First-principles data

1. substitutional copper on an ruthenium site in a-Ru$_{50}$Ta$_{50}$, mean across local environments, one per site: r2SCAN meta-GGA (remark: not checked against measurements; a learned potential made the glass; only 2 sites gave a value) substitution energy relative to bulk Cu and bulk Ru 0.39 eV
2. single C-for-Al substitution 4.2 Å under the mixed Al–Ru termination of RuAl(110), C displaced from the lattice site after relaxation: RPBE on rescaled rev-vdW-DF2 geometries (remark: the same calculation in rev-vdW-DF2 missed its lab check on pure metals) energy cost of replacing one aluminum atom by carbon, relative to gaseous CH$_4$ less 2 H$_2$ and to solid aluminum 5.05 eV
3. single I-for-Co substitution 3.0 Å under the mixed Co–Si termination of CoSi(100), I displaced from the lattice site after relaxation: BEEF-vdW on rescaled rev-vdW-DF2 geometries (remark: the same calculation in rev-vdW-DF2 missed its lab check on pure metals; the clean slab may be magnetic; metastable, as a structure with a displaced host atom lies over 1 eV lower) substitution energy with I referenced to HI(g) − ½ H$_2$(g) and Co to ferromagnetic bulk Co 7.40 eV
4. B in place of one Si atom 3.4 Å below the Si/Ti-terminated TiSi(210) surface, axes b < c < a: RPBE on rescaled rev-vdW-DF2 geometries (remark: the same calculation in rev-vdW-DF2 missed its lab check on pure metals) substitution energy of B for Si (B referenced to gas-phase BH$_3$ minus 3/2 H$_2$, Si to solid Si) -0.41 eV, energy of segregation from the corresponding site 5.0 Å deep to this site (negative if favorable) -0.10 eV
5. C substituting for one Ir atom at a depth of 2.2 Å in Ir(111), C displaced from the lattice site after relaxation: r²SCAN+rVV10 on rescaled rev-vdW-DF2 geometries (remark: the same calculation in rev-vdW-DF2 missed its lab check on pure metals) energy cost of replacing one iridium atom by carbon, relative to gaseous CH$_4$ less 2 H$_2$ and to solid iridium 3.71 eV, energy of segregation from the corresponding site 4.4 Å deep to this site (negative if favorable) -1.11 eV
6. Ni substituting for one Cu atom at a depth of 4.1 Å in Cu(111): BEEF-vdW on rescaled rev-vdW-DF2 geometries (remark: the same calculation in rev-vdW-DF2 missed its lab check on pure metals) energy of substituting an atom from ferromagnetic solid nickel for copper, with the removed atom going to solid copper -0.06 eV
7. I substituting for one Rh atom at a depth of 4.3 Å in Rh(111): r²SCAN+rVV10 on rescaled rev-vdW-DF2 geometries (remark: the same calculation in rev-vdW-DF2 missed its lab check on pure metals; the slab may have a lower magnetic state) E$_f$(I_Rh) vs. HI(g) − 0.5 H$_2$(g) and solid Rh 2.48 eV
8. one B-for-Si substitution 2.5 Å deep in tetragonal MoSi$_2$(112) with Si termination: RPBE on rescaled rev-vdW-DF2 geometries (remark: the same calculation in rev-vdW-DF2 missed its lab check on pure metals) substitution energy of B for Si (B referenced to gas-phase BH$_3$ minus 3/2 H$_2$, Si to solid Si) 0.24 eV, energy of segregation from the corresponding site 4.4 Å deep to this site (negative if favorable) -0.74 eV
9. substitutional molybdenum on an tantalum site in a-Ta$_{50}$N$_{32}$O$_{18}$, mean across local environments, one per site: r2SCAN meta-GGA (remark: not checked against measurements; a learned potential made the glass) substitution energy relative to bulk Mo and bulk Ta 0.75 eV
10. Br substituting for one Mo atom 2.3 Å beneath the stepped Mo(321) surface: BEEF-vdW on rescaled rev-vdW-DF2 geometries (remark: the same calculation in rev-vdW-DF2 missed its lab check on pure metals) E$_f$(Br_Mo) vs. HBr(g) − 0.5 H$_2$(g) and solid Mo 4.07 eV, energy of segregation from the corresponding site 4.0 Å deep to this site (negative if favorable) 0.18 eV
11. Sn in place of one Pd atom 1.9 Å below the Pd(100) surface: r²SCAN+rVV10 on rescaled rev-vdW-DF2 geometries (remark: the same calculation in rev-vdW-DF2 missed its lab check on pure metals) ΔE$_{sub}$ for host + α-Sn(s) → Sn-substituted host + Pd(s) -2.49 eV, energy of segregation from the corresponding site 3.9 Å deep to this site (negative if favorable) -0.11 eV
12. iodine incorporated at one Si lattice site 2.7 Å beneath the IrSi(011) surface (Si-terminated), b < a < c setting: BEEF-vdW on rescaled rev-vdW-DF2 geometries (remark: the same calculation in rev-vdW-DF2 missed its lab check on pure metals; a whole plane shifted sideways, so it may depend on the slab's size) E$_f$(I_Si) vs. HI(g) − 0.5 H$_2$(g) and solid Si 4.17 eV
13. Al substituting for one Co atom at a depth of 0.7 Å in Si-terminated CoSi$_2$(111), Al displaced from the lattice site after relaxation: RPBE on rescaled rev-vdW-DF2 geometries (remark: the same calculation in rev-vdW-DF2 missed its lab check on pure metals; the thin clean slab is slightly more stable with its upper planes slid) formation energy of substitutional Al on the Co site, referenced to solid Al and ferromagnetic solid Co 1.13 eV, energy of segregation from the corresponding site 3.8 Å deep to this site (negative if favorable) -1.19 eV
14. O in place of one Si atom 3.5 Å below the Ni-terminated δ-Ni2Si(100) surface, axes b < a < c: BEEF-vdW on rescaled rev-vdW-DF2 geometries (remark: the same calculation in rev-vdW-DF2 missed its lab check on pure metals; the clean slab may be magnetic) energy to replace one silicon atom with oxygen, using gaseous H$_2$O minus H$_2$ as the source and solid silicon as the sink 3.98 eV
15. one Hf atom filling a single Sc vacancy 4.9 Å beneath the Al/Sc-terminated (111) facet of Al$_3$Sc: BEEF-vdW on rescaled rev-vdW-DF2 geometries (remark: the same calculation in rev-vdW-DF2 missed its lab check on pure metals) E$_{sub}$ (Hf replacing Sc, solid Hf and Sc as references) 0.14 eV
16. W in place of one Ru atom 0.7 Å below the Ru(10-10) surface: r²SCAN+rVV10 on rescaled rev-vdW-DF2 geometries (remark: the same calculation in rev-vdW-DF2 missed its lab check on pure metals) E$_{sub}$ (W replacing Ru, solid W and Ru as references) -0.44 eV, energy of segregation from the corresponding site 4.6 Å deep to this site (negative if favorable) -0.24 eV
17. substitutional gallium on an tantalum site in a-Ta$_4$N$_5$, mean across local environments, one per site: r2SCAN meta-GGA (remark: not checked against measurements; a learned potential made the glass) substitution energy relative to bulk Ga and bulk Ta 1.85 eV
18. W in place of one Si atom 2.6 Å below the Si-terminated MnP-type RhSi(011) surface, axes b < a < c: BEEF-vdW on rescaled rev-vdW-DF2 geometries (remark: the same calculation in rev-vdW-DF2 missed its lab check on pure metals; a whole plane shifted sideways, so it may depend on the slab's size) E$_{sub}$ (W replacing Si, solid W and Si as references) 2.86 eV
19. H in place of one Al atom 4.2 Å below the Al/Ni-terminated NiAl(110) surface, H sits at the side of the vacancy, whose formation is included: rev-vdW-DF2 (remark: this method missed its lab check on pure metals) substitution energy (H taken from gaseous ½ H2, Al returned to solid Al) 2.57 eV
20. Ti substituting for one Al atom at a depth of 4.7 Å in Al(111): rev-vdW-DF2 (remark: this method missed its lab check on pure metals) E$_{sub}$ (Ti replacing Al, solid Ti and Al as references) -1.25 eV
21. Ge in place of one Si atom in the top plane of the Si/Ti-terminated C54-TiSi2(131) surface, a < b < c setting: BEEF-vdW on rescaled rev-vdW-DF2 geometries (remark: the same calculation in rev-vdW-DF2 missed its lab check on pure metals) E$_{sub}$ (Ge replacing Si, solid Ge and Si as references) -0.16 eV, energy of segregation from the corresponding site 4.6 Å deep to this site (negative if favorable) -0.54 eV
22. O in place of one Ta atom 0.9 Å below the N-terminated ε-TaN(10-11) surface, O relaxes off the site: r²SCAN+rVV10 on rescaled rev-vdW-DF2 geometries (remark: the same calculation in rev-vdW-DF2 missed its lab check on pure metals; a host atom moved far off its site; metastable, as the impurity lies over 1 eV lower away from the site) energy to replace one tantalum atom with oxygen, using gaseous H$_2$O minus H$_2$ as the source and solid tantalum as the sink 2.54 eV
23. gallium incorporated at one Si lattice site 1.9 Å beneath the TaSi$_2$(10-12) surface (Si-terminated): RPBE on rescaled rev-vdW-DF2 geometries (remark: the same calculation in rev-vdW-DF2 missed its lab check on pure metals) substitution energy of Ga for Si (Ga referenced to gas-phase GaH$_3$ minus 3/2 H$_2$, Si to solid Si) -0.35 eV, energy of segregation from the corresponding site 4.2 Å deep to this site (negative if favorable) 0.24 eV
24. Ru substituting for one Zr atom at a depth of 1.1 Å in Si-terminated ZrSi$_2$(021), axes c < a < b: BEEF-vdW on rescaled rev-vdW-DF2 geometries (remark: the same calculation in rev-vdW-DF2 missed its lab check on pure metals) E$_{sub}$ (Ru replacing Zr, solid Ru and Zr as references) 1.13 eV, energy of segregation from the corresponding site 4.6 Å deep to this site (negative if favorable) -1.40 eV